Calculated properties

Calculations on Sc4P3S (Cmmm, No. 65) (under biaxial strain of -0.8% in the (100) plane) with r2SCAN+D3(BJ)-ATM yield a volume of 18.1 A^3/atom. With PET-OMAD-S (machine-learned potential), we obtain for AlIn5As6 (P3m1, No. 156) a volume of 27.3 A^3/atom. Calculations on Yb2O2Te (P-3m1) (at 3 GPa) with PET-OMat-S (machine-learned potential) yield a volume of 17.7 A^3/atom. With r²SCAN, we obtain for PbPd2 (P63/mmc, No. 194) (under biaxial strain of -1% in the (0001) plane) a volume of 17.8 A^3/atom.